{"compound": "TiNb3Mo4", "space_group": "Pmmm", "method": "r2SCAN meta-GGA", "absorption cross section per particle volume (C_abs/V) for a small sphere immersed in water, 400 to 700 nm [μm²/μm³]": 12, "absorption cross section per particle volume (C_abs/V) for a small sphere immersed in water, 700 to 1350 nm [μm²/μm³]": 3.7}
{"compound": "Ag2ScAsSe4", "space_group": "No. 74", "method": "r2SCAN meta-GGA", "elastic tensor component C11 [GPa]": 103, "elastic tensor component C12 [GPa]": 58.5, "elastic tensor component C13 [GPa]": 52.2, "elastic tensor component C22 [GPa]": 108, "elastic tensor component C23 [GPa]": 49.1, "elastic tensor component C33 [GPa]": 106}
{"compound": "Ti3Pd4Zn2", "space_group": "C2/m", "method": "r2SCAN meta-GGA", "g(EF) [per eV per atom]": 0.49}
{"compound": "Cu3VTe3Se", "space_group": "R3m", "method": "r2SCAN meta-GGA", "B0 [GPa]": 36}
{"compound": "MgAg6Ga5", "space_group": "No. 12", "method": "r2SCAN meta-GGA", "Ag 4d PDOS at EF (states/eV/Ag atom)": 0.061, "Ga 4s PDOS at EF (states/eV/Ga atom)": 0.13, "Ga 4p PDOS at EF (states/eV/Ga atom)": 0.38}
{"compound": "SrIr2PdGa4", "space_group": "No. 166", "method": "r2SCAN meta-GGA", "L* (CIELAB colour)": 80, "CIELAB red-green coordinate a*": 1, "CIELAB b*": 10, "CIELAB chroma C*": 11}
{"compound": "Sc2PtZn", "space_group": "No. 123", "method": "r2SCAN meta-GGA", "optical reflectivity R at 450 nm [%]": 35, "optical reflectivity R at 550 nm [%]": 44, "optical reflectivity R at 633 nm [%]": 54, "optical reflectivity R at 650 nm [%]": 56}
{"compound": "Cs2RaBr4", "space_group": "No. 122", "method": "r2SCAN+rVV10", "calculated minimum direct band gap with spin-orbit coupling [eV]": 4.65}
{"compound": "MgRuRhGe", "space_group": "F-43m", "method": "r2SCAN meta-GGA", "plasma frequency ωp [eV]": 5.99, "Fermi-surface rms average of vF [×10⁵ m/s]": 8.33, "product of resistivity and mean free path [×10⁻¹⁶ Ω m²]": 11.4}
{"compound": "HoPdGa", "space_group": "No. 62", "method": "r2SCAN meta-GGA", "g(EF) [per eV per atom]": 0.53}
{"compound": "Ba4ZnTiTa2O12", "space_group": "No. 123", "method": "r2SCAN shifted to the HSE06 gap", "n(E ⊥ c) at 589 nm": 2.20, "refractive index for 589 nm light polarised parallel to the c-axis": 2.21}
{"compound": "CaPtCuAl5", "space_group": "No. 44", "method": "r2SCAN meta-GGA", "unscreened Drude plasma energy [eV]": 5.15, "minimum unscreened ħω_p over polarizations [eV]": 4.70, "position of the lowest plasmon resonance [eV]": 15.07, "solar energy absorption of an opaque layer [%]": 38, "luminous transmittance T_lum for a 10 nm thin film [%]": 16, "energy width ΔE of the hyperbolic window [eV]": 0.00}
{"compound": "CsKCa2Sb2", "space_group": "P4mm", "method": "r2SCAN+rVV10", "energy separation between the two highest valence bands [eV]": 0.08}
{"compound": "NbCuIn2", "space_group": "No. 123", "method": "r2SCAN meta-GGA", "formation energy per atom [eV per atom]": -0.02}
{"compound": "Ca2Cu4ZnSi3", "space_group": "No. 115", "method": "r2SCAN meta-GGA", "dNN(Cu–Si) [Å]": 2.34, "dNN(Cu–Zn) [Å]": 2.42, "dNN(Ca–Si) [Å]": 3.09}
{"compound": "LaRuGe2Si", "space_group": "I4mm", "method": "r2SCAN meta-GGA", "interband part of Im ε(ω) at a photon energy of 0.5 eV": 14, "interband part of Im ε(ω) at a photon energy of 0.75 eV": 18, "interband part of Im ε(ω) at a photon energy of 1 eV": 32, "interband part of Im ε(ω) at a photon energy of 1.25 eV": 27, "interband part of Im ε(ω) at a photon energy of 1.5 eV": 33, "interband part of Im ε(ω) at a photon energy of 2 eV": 24}